a free-standing (100) film of 6 cation layers cut from non-polar orthorhombic (Pbcn) HfO2, indexed on a 4.9 × 5.7 × 5.2 Å cell, bare
functional: HSE06 on r2SCAN+rVV10 geometries
remark: not checked against measurements; the k-mesh can miss a band edge
bulk-referenced electron affinity (average of the two surfaces): 2.39 eV